First-principles data

- HfS2 in space group P-3m1 doped to 1.7×10²¹ cm⁻³ with V on the Hf sublattice (11.1% of sites), bulk layered crystal, periodic array of neutral dopants, at the undoped r2SCAN+rVV10 lattice, no spin-orbit coupling: HSE06 on r²SCAN+rVV10 geometries (remark: not checked against measurements) net magnetic moment per dopant 1 μ_B, local magnetic moment of V 1.14 μ_B, local magnetic moment on the neighbors of V -0.14 μ_B
- Ru2Al3 in I4/mmm, no. 139, K diffusion via vacancies, on Ru's site, paired with a vacancy of Ru: optB86b-vdW on r²SCAN geometries (remark: not checked against measurements; activation energies built on it missed their lab check) E_m in the (001) plane 4.09 eV, upper bound on the 3D migration barrier 7.99 eV, highest saddle-point energy for solute jumps, relative to the most stable solute–vacancy pair 4.09 eV
- InP:Ga (F-43m, N_Ga = 6.1×10²⁰ cm⁻³, 3.12% of In sites), periodic array of neutral dopants, at the undoped r2SCAN+rVV10 lattice, no spin-orbit coupling: LAK on r²SCAN geometries (remark: the same calculation in HSE06 missed its lab check) calculated E_g(doped) − E_g(undoped), taken between host-like band edges -0.030 eV
- Mo vacancy on Si-terminated C11b MoSi2(001), ideal cut, lowest-energy termination: RPBE (remark: the same calculation in r2SCAN missed its lab check on pure metals' adatoms; a lower path may exist; this ideal face wouldn't be stable in equilibrium) migration energy barrier 2.65 eV
- reaction of aqueous H3PO4 with Ga(OH)2(H2O)-OZn(OH)(H2O)2 (a model cluster for oxides of In, Ga, Zn or Sn, including IGZO and ITO) that breaks the Ga-O bond, 3 further explicit waters, etchant at 1 mol/L, direct path with no adduct: PBE0-D3(BJ)/SMD//B3LYP-D4 (remark: this method missed its lab check; includes the metal's uptake of water; the metal may hold too few waters; forms with a further bridge, which can be much lower, were left out) ΔG(separated reactants → reactant complex) at 25 °C -53.8 kJ mol⁻¹, TS Gibbs energy relative to the separated reactants at 25 °C (Ga-O formation, Ga-O rupture, H transfer) -9.5 kJ mol⁻¹, ΔG_PC relative to isolated reactants (T = 25 °C) -61.9 kJ mol⁻¹
- O vacancy in the vicinity of the a-HfO2/a-La2O3 interface, 4.3 Å into the amorphous HfO2 from interface 1, at a site bonded to 3 Hf, Fermi level at the VBM of amorphous La2O3, against O2 molecules: HISS (remark: one site in one model; not checked against measurements) defect formation energy in charge state +1 3.44 eV, defect formation energy in charge state 0 7.09 eV
- slab of Si0.5Ge0.5(100)-(2×1) with each dimer atom capped by a single H and HCl subsequently added at an areal density of 2.4 nm⁻², recoil ejection of Cl from the surface, kick along the outward normal to the Cl atom, which has 1 Cl-Si bond to the surface and is outermost, 1.22 nm² cell at 0 K: r2SCAN meta-GGA (remark: not checked against measurements) unrelaxed removal energy of neutral Cl (all atoms fixed) 4.44 eV
- fluorinated m-HfO2(001) with 7.6 bridging F/nm², intact adsorbed HCOOH, coverage 0.95 per nm²: r²SCAN on r²SCAN+rVV10 geometries (remark: one of several forms of this termination; the surface is metastable, as it has a lower form) adsorption-induced vacuum level shift ΔE_vac (relative to the surface without adsorbate) -0.51 eV
- amorphous InGaZnO4 with a low mass density of 4.75 g cm⁻³, In atom (neighbours O at 2.12, 2.16, 2.18 and 2.31 Å; nearest metal Ga at 3.01 Å; 2.99 Å from the defect) with the most spin in its sphere at an O vacancy holding one H (charge 0; as H on metal; the missing O was bonded to 3 In; nearest metals In at 2.3 Å, In at 2.3 Å, In at 3.0 Å, Zn at 3.2 Å and Ga at 3.2 Å): r2SCAN meta-GGA (remark: a learned potential made the glass; this form is never the stable one in HSE06) s-orbital spin population in the atom's PAW sphere 0.171 electrons, on-site p spin magnetisation within the PAW radius 0.078 electrons, atomic d spin population ρ_d within the PAW radius 0.001 electrons
- cubic yttrium oxide in Ia-3, no. 206, interstitial H atom neighboring Y-site Hf (H_i–Hf_Y), charge 0, C1 symmetry, atom: the defect's H, with 4 Y and 6 O as neighbours: r2SCAN meta-GGA maximum eigenvalue of the atom's 3×3 on-site Hessian block (all other atoms frozen) 4.97 eV/Å², on-site force constant along the intermediate principal axis (all other atoms fixed) 4.45 eV/Å², minimum principal value of the onsite force-constant tensor Φ_ii (all other atoms clamped) 3.12 eV/Å², decrease in harmonic zero-point energy on replacing hydrogen with deuterium 57 meV
- amorphous In-Zn oxide (In:Zn = 1:5), O atom (bonded to 1 In and 3 Zn; 3.44 Å from the defect) at an O vacancy with one H 2.7 Å away (charge -1; as H on metal; the missing O was bonded to 4 Zn; the metals nearest to the vacant site are Zn at 1.6 Å, Zn at 1.7 Å, Zn at 1.7 Å, Zn at 2.8 Å and Zn at 3.1 Å): r2SCAN meta-GGA (remark: such values missed their lab check; a learned potential made the glass; metals trap two of the electrons, and in HSE06 such forms are almost never as stable as charge +1) C_Q(¹⁷O) 1.88 MHz, electric-field-gradient (EFG) asymmetry η 0.29
- a-In–Ga–Zn–O with cation ratio In:Ga:Zn = 4:1:1, O atom (bonded to 1 In and 2 Ga; to 2 In and 2 Ga without the defect; 3.42 Å from the defect) at interstitial H (charge -1; as a hydroxyl; nearest metals Zn at 2.4 Å, In at 2.6 Å, In at 2.7 Å, In at 3.0 Å and In at 3.3 Å): LAK on r²SCAN geometries (remark: such values missed their lab check; a learned potential made the glass; metals trap two of the electrons, and in HSE06 such forms are almost never as stable as charge +1; includes a lasting rearrangement of the glass) C_Q(¹⁷O) 3.35 MHz